First-principles data

When Re substituting for Mg in chalcopyrite MgSiP2 (10% Re substitution) is calculated with PBEsol, the total magnetization of the cell is 1 Bohr magnetons and the highest spin moment of any atom is 0.298 Bohr magnetons.
When a neutral Fe vacancy in Ra2FeTaO6 [Fm-3m] (40-atom cell) is calculated with MS1 (remark: not the ground state; doubtful: the moment doesn't fit the electron count, so bands are partly filled on this k-mesh), the total magnetization of the cell is 14.33 Bohr magnetons and the highest spin moment of any atom is 3.849 Bohr magnetons.
When Cd substituting for Tl in KTlI2 [No. 166] (1/7 substitution) is calculated with MS-PBEl, the total magnetization of the cell is 0.998 Bohr magnetons and the highest spin moment of any atom is 0.339 Bohr magnetons.
We ran PBEsol on Ta substituting for vanadium in α-TeVO4 (1/8 substitution) and found that its total magnetization of the cell is 8 Bohr magnetons and its highest spin moment of any atom is 1.111 Bohr magnetons.
When a neutral P-site vacancy (site 1 of 4) in ordered In0.875Ga0.125P0.5As0.5 [No. 160] (supercell of 48 atoms) is calculated with r2SCAN+D3(BJ) (remark: doubtful), the total magnetization of the cell is 0.955 Bohr magnetons.
We ran r²SCAN on a neutral In-site vacancy in YScInN3 [No. 44] (supercell of 30 atoms) and found that its total magnetization of the cell is 2.926 Bohr magnetons and its highest spin moment of any atom is 0.297 Bohr magnetons.
When Ta substituting for Mo in ordered Rb1.5Na0.5MoO4 [No. 164] (1/6 substitution) is calculated with TM, the total magnetization of the cell is 1 Bohr magnetons and the highest spin moment of any atom is 0.335 Bohr magnetons.
We ran TASK on Mo substituting for In in β-InSe (1/16 substitution) (remark: doubtful: the run may have ended in a false, metastable or unconverged electronic or spin state) and found that its total magnetization of the cell is 1 Bohr magnetons and its highest spin moment of any atom is 1.024 Bohr magnetons.
We ran PBEsol on a neutral Ru-on-Co antisite (next to 9 Co and 3 Ni) in RuCo2Ni [No. 156] (supercell of 36 atoms) (remark: doubtful) and found that its total magnetization of the cell is 25.59 Bohr magnetons.
We ran PBEsol on a neutral Mg interstitial in Mg3MoO6 [R-3] (40-atom cell) and found that its total magnetization of the cell is 2 Bohr magnetons.
When V substituting for Si in orthorhombic BeSiN2 [Pna21] (1 in 8) is calculated with r²SCAN, the total magnetization of the cell is 1 Bohr magnetons and the highest spin moment of any atom is 0.806 Bohr magnetons.
We ran PBEsol on a neutral Ti vacancy (site 1 of 2) in ZrTi3O8 [P-4m2] (48-atom cell) and found that its total magnetization of the cell is 3.983 Bohr magnetons and its highest spin moment of any atom is 0.616 Bohr magnetons.
When a neutral In-site vacancy (site 3 of 4) in In4Al3P5Sb2 [No. 8] (supercell of 42 atoms) is calculated with M06-SX (remark: doubtful), the total magnetization of the cell is 1 Bohr magnetons.
We ran mBJ on Na substituting for Si (site 2 of 2) in 4H-SiC [P63mc] (1 in 16) and found that its total magnetization of the cell is 1 Bohr magnetons and its highest spin moment of any atom is 0.168 Bohr magnetons.
We ran r²SCAN on a neutral Fr-site vacancy in Fr2NaTlF6 [No. 225] (supercell of 40 atoms) and found that its total magnetization of the cell is 1 Bohr magnetons.
When a neutral Mn-on-Te antisite in CuMnTe2 [No. 115] (supercell of 32 atoms) is calculated with HSE06, the total magnetization of the cell is 39 Bohr magnetons and the highest spin moment of any atom is 4.607 Bohr magnetons.
We ran LDA on In substituting for Sn in Fe3SnC [No. 221] (1/8 substitution) (remark: doubtful) and found that its total magnetization of the cell is 0.000 Bohr magnetons.
We ran sX-LDA on Ir substituting for Si (site 2 of 2) in SiSe2 [No. 14] (1/8 substitution) (remark: doubtful) and found that its total magnetization of the cell is 0.500 Bohr magnetons and its highest spin moment of any atom is 0.352 Bohr magnetons.
When a neutral N-site vacancy (site 4 of 6) in GaAl5N6 [No. 156] (supercell of 48 atoms) is calculated with PBEsol (remark: doubtful), the total magnetization of the cell is 0.188 Bohr magnetons and the highest spin moment of any atom is 0.006 Bohr magnetons.
When a neutral Gd-site vacancy in perovskite GdInO3 (supercell of 40 atoms) is calculated with r²SCAN, the total magnetization of the cell is 48.06 Bohr magnetons and the highest spin moment of any atom is 6.758 Bohr magnetons.
When a neutral Bi interstitial in CsMg4SbBi2 [P4/mmm] (32-atom cell) is calculated with PBEsol (remark: doubtful), the total magnetization of the cell is 0.157 Bohr magnetons and the highest spin moment of any atom is 0.010 Bohr magnetons.
When Zn substituting for Mo in ZrMo2O8 [No. 164] (25% Zn substitution) is calculated with LDA (remark: doubtful: the moment doesn't fit the electron count, so bands are partly filled on this k-mesh), the total magnetization of the cell is 2.492 Bohr magnetons and the highest spin moment of any atom is 0.609 Bohr magnetons.
We ran PBEsol on a neutral O-site vacancy (4-fold site) in BaFeS2O8 [No. 147] (supercell of 36 atoms) (remark: doubtful: the cell isn't fully relaxed) and found that its total magnetization of the cell is 12 Bohr magnetons and its highest spin moment of any atom is 3.450 Bohr magnetons.
We ran r²SCAN on a neutral S-site vacancy (site 3 of 3) in Gd3CoAlS7 [No. 173] (supercell of 24 atoms) and found that its total magnetization of the cell is 46 Bohr magnetons and its highest spin moment of any atom is 6.764 Bohr magnetons.